DFT results

Task: estimate the GAM result for sodium tetrahydroaluminate (Cmcm).
Answer: bulk modulus 13 GPa

Task: estimate the PET-OMat-S (machine-learned potential) result for CdHgZnS3 (Cm).
Answer: bulk modulus 56 GPa